reaction Ru(PhEt)(chd)* + O* → Ru(cyclo[C(CHCH3)CHCHCHCHCH])(chd)* + OH* on Ru(0001) precovered with 7.5 O per nm², 1.59 nm² cell, PhEt: ethylbenzene, chd: 1,3-cyclohexadiene | RPBE//rev-vdW-DF2 (remark: the clean surface's cell may differ in width) | TS energy shift, covered minus clean surface, gas-referenced 0.23 eV
CH3CH2OH* + F* → CH3CH2O* + HF* on Mo(110) (10.7 F/nm² precoverage), 1.12 nm² surface supercell | r²SCAN+rVV10//rev-vdW-DF2 (remark: the same calculation in rev-vdW-DF2 missed its lab check on clean surfaces' barriers; the layer has a lower arrangement that the search missed) | TS energy shift, covered minus clean surface, gas-referenced 0.33 eV